Calculated properties

interstitial hydrogen near the interface between amorphous Al2O3 and the underlying amorphous In3GaZn2O8, 6.8 Å into the amorphous In3GaZn2O8 from interface 2, bonded to 1 O at charge +1, bonded to 1 In + 1 Zn at charge -1 | TASK (remark: one site in one model; one charge is only metastable; the same calculation in HSE06 missed its lab check) | transition level above valence band of amorphous In3GaZn2O8 (+1/-1) 2.56 eV